Simulation summary

RPBE on rescaled r2SCAN geometries gives C at a vacancy trap on the Nb sublattice of NbN (space group P-6m2) (remark: not checked against measurements) a log10 of the vacancies per host atom needed to trap half of the C (100 °C) of -27.1, a log10 of the vacancies per host atom needed to trap half of the C (400 °C) of -15.1 and a log10 of the vacancies per host atom needed to trap half of the C (800 °C) of -9.6.